{"formula": "gaseous In(OH)(Me-amd)2", "case": "name: bis(N,N'-dimethylacetamidinato)(hydroxo)indium", "xc": "ωB97M-V//ωB97X-D3(BJ)", "positive-ion energy change on relaxing from the neutral's geometry [eV]": -0.44}
{"formula": "low quartz (silica)", "case": "Zr substituting for Si next to Cu in an interstitial position, charge 0, spin 1/2, about C1 symmetry, nucleus: Cu with 3 O at 2.13 to 2.44 Å and 1 Zr at 2.61 Å, part of the defect and with the most spin", "xc": "DD-PBE0 on HSE06 geometries", "remark": "transition-metal guests' couplings missed their lab check; this charge is never the stable one; the orbital term is left out, and may be large", "anisotropic part (A∥ − A_iso)/2 of the ⁶³Cu hyperfine interaction [MHz]": 32.4}
{"formula": "zinc-blende cadmium telluride", "sg": "F-43m", "case": "Sn substituting for Cd, global-minimum configuration found for each charge state", "xc": "r²SCAN", "remark": "not checked against measurements", "diagonal component of the isotropic elastic dipole tensor, P11 = P22 = P33 (charge state 0, positive for lattice expansion) [eV]": 5.1}
{"formula": "Si–N bond cleavage in the silicon nitride cluster model Si(NHSiH3)(NH2)2-NH2 by HF with HCl in aqueous solution", "case": "3 more waters included explicitly, 1 mol dm⁻³ etchant with its components already associated, proceeds associatively", "xc": "PBE0-D3(BJ)/SMD//B3LYP-D4", "remark": "this method missed its lab check", "Gibbs free energy of TS3 (2 H transfers) relative to the separated reactants at 25 °C [kJ mol⁻¹]": -83.8, "G_rel of the 5th intermediate (adduct, T = 25 °C, referenced to separated reactants) [kJ mol⁻¹]": -90.2, "G_rel (TS4, Si-F formation, 25 °C, zero at separated reactants) [kJ mol⁻¹]": -67.5, "Gibbs free energy change ΔG from the free reactants to the 6th intermediate (adduct) at 25 °C [kJ mol⁻¹]": -147.4, "Gibbs free energy of the fifth transition state (Si–N bond cleavage) relative to the separated reactants at 25 °C [kJ mol⁻¹]": -114.4, "ΔGPC relative to isolated reactants (T = 25 °C) [kJ mol⁻¹]": -147.6}
{"formula": "diffusion of aluminum along a Σ7 (321)[-111] symmetrical tilt grain boundary in face-centered cubic iridium", "xc": "r²SCAN", "remark": "this method missed its lab check", "segregation energy from the energetically most favorable site in bulk iridium (negative if exothermic) [eV]": -0.08}
{"formula": "tetragonal (P42/nmc) Hf0.25Zr0.75O2 with Ga on 6.25% of the cation sites and compensating vacancies on 1.56% of the O sites", "case": "stress-free, one quasi-random Zr23Hf7Ga2O63 cell", "xc": "HSE06", "remark": "not checked against measurements", "one third of the trace of the optical dielectric tensor": 4.60}
{"formula": "bare TiN(100) surface", "case": "one impact of a neutral 25 eV Ar atom, at normal incidence, trajectory 0.63 Å from the outermost N and 1.49 Å from Ti lying 0.2 Å below the top, 0 K substrate, depths referenced to the uppermost host atom, positive downward, negative above it", "xc": "r2SCAN molecular dynamics", "remark": "one trajectory, not a mean", "projectile kinetic energy Ek at time 1.2 fs [eV]": 25.03, "projectile kinetic energy Ek at time 7.1 fs [eV]": 24.98, "projectile kinetic energy Ek at time 13 fs [eV]": 24.53, "projectile kinetic energy Ek at time 19.1 fs [eV]": 21.72, "projectile kinetic energy Ek at time 26 fs [eV]": 12.65, "projectile kinetic energy Ek at time 32.6 fs [eV]": 4.39}
{"formula": "zinc-blende gallium arsenide", "case": "antisite As on the Ga sublattice next to H in an interstitial position, charge +1, C3v symmetry, atom: the defect's H, with 1 As as neighbours", "xc": "r²SCAN", "on-site force constant along the stiffest axis (all other atoms fixed) [eV/Å²]": 16.3, "self-force constant along the middle principal axis with the rest of the lattice frozen [eV/Å²]": 1.97, "self-force constant along the softest principal axis with the rest of the lattice frozen [eV/Å²]": 1.96, "EZP(H) − EZP(D) in the harmonic approximation [meV]": 64}
{"formula": "amorphous In-Ga-Zn-O (In:Ga:Zn = 3:1:2)", "case": "O atom (bonded to 1 In and 3 Zn; 3.48 Å from the defect) at an O vacancy holding one H (charge -1; as H on metal; the missing O was bonded to 1 In, 1 Ga and 2 Zn; nearest metals Ga at 2.0 Å, Zn at 2.1 Å, Zn at 2.1 Å, In at 2.5 Å and Ga at 3.3 Å)", "xc": "LAK on r2SCAN geometries", "remark": "such values missed their lab check; a learned potential made the glass; it may ionize in a larger cell; metals trap two of the electrons, and in HSE06 such forms are almost never as stable as charge +1", "¹⁷O quadrupole coupling C_Q (eQV_zz/h) [MHz]": -2.18}
{"formula": "copper", "sg": "Fm-3m", "case": "cleavage fracture on a (100) plane decorated with In_Cu substitutional defects, 1 In per 4 primitive in-plane unit cells (planar density 3.92 × 10¹⁴ cm⁻²), electrically neutral cell, fracture plane between layers initially 1.79 Å apart", "xc": "r²SCAN", "traction at a rigid opening displacement of 2.2 Å [GPa]": 3.92}
{"formula": "(111) face of bare rhodium", "case": "ordered monolayer of the alcohol C18H38O (R-OH → RO* + ½ H2, R = octadecyl), Γ = 4.02 molecules nm⁻², 1/cell", "xc": "optB88-vdW on rev-vdW-DF2 geometries", "remark": "this kind of calculation missed its lab check; such changes were mostly too negative; noisy by about 0.05 eV", "coating-induced work function change [eV]": -2.01}
{"formula": "CH2CHCO/Ni(111) adsorption system", "xc": "rev-vdW-DF2", "adsorbate net charge from Bader charge analysis [e]": -0.68, "work function change upon adsorption at one adsorbate per 0.85 nm² [eV]": -0.39, "ω_max of the adsorbate (harmonic) [cm⁻¹]": 3031}